Calculated properties

orthorhombic In2GaBSb4 (space group Pmm2), neutral Ga-on-In antisite defect, supercell size: 32 atoms
functional: MS-PBEl
mean density of states in a window of roughly ±0.4 eV centred on EF: 0.072 states/eV per atom

tetragonal PtNi2CuAl2 (space group P4mm)
functional: MACE-MPA-0 (machine-learned potential)
remark: without LO-TO splitting
maximum zone-center phonon frequency (no LO-TO splitting): 301 cm^-1

6R-tantalum disulfide, Ge on the S site (site 3 of 4), on 1 of 16 sublattice sites
functional: HSE06+D3(BJ)
mean density of states in a window of roughly ±0.4 eV centred on EF: 0.332 states/eV per atom

alpha-lithium oxide, Cd on the Li site, 3.85% Cd doping
functional: MVS
total spin magnetic moment of the cell: 1 μB
largest on-site spin moment: 0.202 μB